DFT results

When BF3 adsorbed on Ru(0001) is calculated with rev-vdW-DF2 (remark: this method missed its lab check on binding energies), the adsorption free energy in the harmonic approximation at 200 °C and 10 Pa is 0.83 eV, the adsorption free energy in the harmonic approximation at 300 °C and 10 Pa is 1.03 eV and the adsorption free energy in the harmonic approximation at 400 °C and 10 Pa is 1.23 eV.
We ran optB88-vdW//rev-vdW-DF2 on H2 adsorbed on W(110) (remark: the same calculation in rev-vdW-DF2 missed its lab check on binding energies) and found that its adsorption free energy in the harmonic approximation at 200 °C and 10 Pa is 0.58 eV, its adsorption free energy in the harmonic approximation at 300 °C and 10 Pa is 0.78 eV and its adsorption free energy in the harmonic approximation at 400 °C and 10 Pa is 0.97 eV.
When O2 adsorbed on Ni/Si-terminated NiSi(010) (axes b < a < c) is calculated with RPBE//rev-vdW-DF2 (remark: the same calculation in rev-vdW-DF2 missed its lab check on binding energies; some starts fell apart, so it may be short-lived), the adsorption free energy in the harmonic approximation at 200 °C and 10 Pa is -1.36 eV, the adsorption free energy in the harmonic approximation at 300 °C and 10 Pa is -1.12 eV and the adsorption free energy in the harmonic approximation at 400 °C and 10 Pa is -0.88 eV.
When H2O adsorbed on Mo(110) is calculated with r2SCAN+rVV10//rev-vdW-DF2 (remark: the same calculation in rev-vdW-DF2 missed its lab check on binding energies), the adsorption free energy in the harmonic approximation at 200 °C and 10 Pa is 0.27 eV, the adsorption free energy in the harmonic approximation at 300 °C and 10 Pa is 0.48 eV and the adsorption free energy in the harmonic approximation at 400 °C and 10 Pa is 0.69 eV.
When CO(ads) on IrSi(011) (b < a < c setting) with outermost Si layer is calculated with RPBE//rev-vdW-DF2 (remark: the same calculation in rev-vdW-DF2 missed its lab check on binding energies), the adsorption free energy in the harmonic approximation at 200 °C and 10 Pa is 0.12 eV, the adsorption free energy in the harmonic approximation at 300 °C and 10 Pa is 0.36 eV and the adsorption free energy in the harmonic approximation at 400 °C and 10 Pa is 0.60 eV.
We ran optB88-vdW//rev-vdW-DF2 on Al(N(CH3)2)2(iPr-amd) adsorbed on Al/Ni-terminated NiAl(110) (iPr-amd: N,N'-diisopropylacetamidinate) (remark: the same calculation in rev-vdW-DF2 missed its lab check on binding energies) and found that its adsorption free energy in the harmonic approximation at 200 °C and 10 Pa is -0.29 eV, its adsorption free energy in the harmonic approximation at 300 °C and 10 Pa is 0.09 eV and its adsorption free energy in the harmonic approximation at 400 °C and 10 Pa is 0.46 eV.
We ran RPBE//rev-vdW-DF2 on SiF2 on Ir(211) (remark: the same calculation in rev-vdW-DF2 missed its lab check on binding energies) and found that its adsorption free energy in the harmonic approximation at 200 °C and 10 Pa is -1.57 eV, its adsorption free energy in the harmonic approximation at 300 °C and 10 Pa is -1.32 eV and its adsorption free energy in the harmonic approximation at 400 °C and 10 Pa is -1.07 eV.
We ran optB88-vdW//rev-vdW-DF2 on CH3CN/CoSi(100) with mixed Co/Si termination (remark: the same calculation in rev-vdW-DF2 missed its lab check on binding energies) and found that its adsorption free energy in the harmonic approximation at 200 °C and 10 Pa is -0.04 eV, its adsorption free energy in the harmonic approximation at 300 °C and 10 Pa is 0.20 eV and its adsorption free energy in the harmonic approximation at 400 °C and 10 Pa is 0.45 eV.
When O2/Al3Sc(111) with mixed Al/Sc termination is calculated with rev-vdW-DF2 (remark: this method missed its lab check on binding energies; some starts fell apart, so it may be short-lived), the adsorption free energy in the harmonic approximation at 200 °C and 10 Pa is -2.51 eV, the adsorption free energy in the harmonic approximation at 300 °C and 10 Pa is -2.27 eV and the adsorption free energy in the harmonic approximation at 400 °C and 10 Pa is -2.03 eV.
When chd adsorbed on Si-terminated C49-TiSi2(021) (axes a < c < b) (chd: 1,3-cyclohexadiene) is calculated with optB88-vdW//rev-vdW-DF2 (remark: the same calculation in rev-vdW-DF2 missed its lab check on binding energies), the adsorption free energy in the harmonic approximation at 200 °C and 10 Pa is 0.05 eV, the adsorption free energy in the harmonic approximation at 300 °C and 10 Pa is 0.33 eV and the adsorption free energy in the harmonic approximation at 400 °C and 10 Pa is 0.61 eV.
When CHCCHCO on Co(0001) is calculated with rev-vdW-DF2 (remark: this method missed its lab check on binding energies), the adsorption free energy in the harmonic approximation at 200 °C and 10 Pa is -2.44 eV, the adsorption free energy in the harmonic approximation at 300 °C and 10 Pa is -2.12 eV and the adsorption free energy in the harmonic approximation at 400 °C and 10 Pa is -1.81 eV.
We ran optB88-vdW//rev-vdW-DF2 on atomic Cl adsorbed on Al/Ir-terminated IrAl(110) (remark: the same calculation in rev-vdW-DF2 missed its lab check on binding energies) and found that its adsorption free energy in the harmonic approximation at 200 °C and 10 Pa is -2.29 eV, its adsorption free energy in the harmonic approximation at 300 °C and 10 Pa is -2.09 eV and its adsorption free energy in the harmonic approximation at 400 °C and 10 Pa is -1.89 eV.
We ran r2SCAN+rVV10//rev-vdW-DF2 on HN(CH3)2 on β-Mo2N(001) with both Mo and N atoms in the terminating layer (remark: the same calculation in rev-vdW-DF2 missed its lab check on binding energies) and found that its adsorption free energy in the harmonic approximation at 200 °C and 10 Pa is -0.31 eV, its adsorption free energy in the harmonic approximation at 300 °C and 10 Pa is -0.05 eV and its adsorption free energy in the harmonic approximation at 400 °C and 10 Pa is 0.20 eV.
When SiH3CH3 adsorbed on Si-terminated NiSi2(111) is calculated with rev-vdW-DF2 (remark: this method missed its lab check on binding energies), the adsorption free energy in the harmonic approximation at 200 °C and 10 Pa is 0.77 eV, the adsorption free energy in the harmonic approximation at 300 °C and 10 Pa is 0.98 eV and the adsorption free energy in the harmonic approximation at 400 °C and 10 Pa is 1.18 eV.
When MoOCl on Si-terminated hexagonal MoSi2(10-11) is calculated with r2SCAN+rVV10//rev-vdW-DF2 (remark: the same calculation in rev-vdW-DF2 missed its lab check on binding energies), the adsorption free energy in the harmonic approximation at 200 °C and 10 Pa is -3.81 eV, the adsorption free energy in the harmonic approximation at 300 °C and 10 Pa is -3.50 eV and the adsorption free energy in the harmonic approximation at 400 °C and 10 Pa is -3.20 eV.
When surface-bound SiCl2 on (210)-oriented TiSi (silicon termination, axial lengths b < c < a) is calculated with RPBE//rev-vdW-DF2 (remark: the same calculation in rev-vdW-DF2 missed its lab check on binding energies), the adsorption free energy in the harmonic approximation at 200 °C and 10 Pa is -0.16 eV, the adsorption free energy in the harmonic approximation at 300 °C and 10 Pa is 0.10 eV and the adsorption free energy in the harmonic approximation at 400 °C and 10 Pa is 0.36 eV.
We ran rev-vdW-DF2 on (CH3)3CNH2 on Cu(111) (remark: this method missed its lab check on binding energies) and found that its adsorption free energy in the harmonic approximation at 200 °C and 10 Pa is 0.39 eV, its adsorption free energy in the harmonic approximation at 300 °C and 10 Pa is 0.65 eV and its adsorption free energy in the harmonic approximation at 400 °C and 10 Pa is 0.90 eV.
When adsorbed Si2Cl6 on the Ni-terminated (100) surface of δ-Ni2Si (axis convention b < a < c) is calculated with rev-vdW-DF2 (remark: this method missed its lab check on binding energies), the adsorption free energy in the harmonic approximation at 200 °C and 10 Pa is 0.26 eV, the adsorption free energy in the harmonic approximation at 300 °C and 10 Pa is 0.52 eV and the adsorption free energy in the harmonic approximation at 400 °C and 10 Pa is 0.79 eV.
We ran RPBE//rev-vdW-DF2 on CH3NHCHCH2 on Rh(111) (remark: the same calculation in rev-vdW-DF2 missed its lab check on binding energies) and found that its adsorption free energy in the harmonic approximation at 200 °C and 10 Pa is 0.70 eV, its adsorption free energy in the harmonic approximation at 300 °C and 10 Pa is 0.99 eV and its adsorption free energy in the harmonic approximation at 400 °C and 10 Pa is 1.27 eV.
We ran RPBE//rev-vdW-DF2 on SiCl2 adsorbed on Si-terminated ZrSi2(021) (axes c < a < b) (remark: the same calculation in rev-vdW-DF2 missed its lab check on binding energies) and found that its adsorption free energy in the harmonic approximation at 200 °C and 10 Pa is -0.38 eV, its adsorption free energy in the harmonic approximation at 300 °C and 10 Pa is -0.12 eV and its adsorption free energy in the harmonic approximation at 400 °C and 10 Pa is 0.13 eV.
We ran rev-vdW-DF2 on CO2 on Pt(111) (remark: this method missed its lab check on binding energies) and found that its adsorption free energy in the harmonic approximation at 200 °C and 10 Pa is 0.77 eV, its adsorption free energy in the harmonic approximation at 300 °C and 10 Pa is 0.96 eV and its adsorption free energy in the harmonic approximation at 400 °C and 10 Pa is 1.15 eV.
We ran optB88-vdW//rev-vdW-DF2 on surface-bound TaI4 on aluminum-terminated Al3Ta(110) (remark: the same calculation in rev-vdW-DF2 missed its lab check on binding energies) and found that its adsorption free energy in the harmonic approximation at 200 °C and 10 Pa is -2.05 eV, its adsorption free energy in the harmonic approximation at 300 °C and 10 Pa is -1.77 eV and its adsorption free energy in the harmonic approximation at 400 °C and 10 Pa is -1.48 eV.
When surface-bound HN(CH3)2 on aluminum-terminated RuAl(100) is calculated with RPBE//rev-vdW-DF2 (remark: the same calculation in rev-vdW-DF2 missed its lab check on binding energies), the adsorption free energy in the harmonic approximation at 200 °C and 10 Pa is 0.83 eV, the adsorption free energy in the harmonic approximation at 300 °C and 10 Pa is 1.08 eV and the adsorption free energy in the harmonic approximation at 400 °C and 10 Pa is 1.33 eV.
We ran optB88-vdW//rev-vdW-DF2 on surface-bound CH3CH(CH3)NCH2 on silicon-terminated CoSi2(111) (remark: the same calculation in rev-vdW-DF2 missed its lab check on binding energies) and found that its adsorption free energy in the harmonic approximation at 200 °C and 10 Pa is -0.05 eV, its adsorption free energy in the harmonic approximation at 300 °C and 10 Pa is 0.24 eV and its adsorption free energy in the harmonic approximation at 400 °C and 10 Pa is 0.53 eV.